Li3BiO4 in Fmmm by DD-r2SCANH -> calculated E_gap 2.9 eV
Mg6Ir2Rh intermetallic, (0001) film, about 8 Å thick (on the ordered crystal's own axes), with Ag for the outermost Mg by BLYP -> calculated E_gap 0.0 eV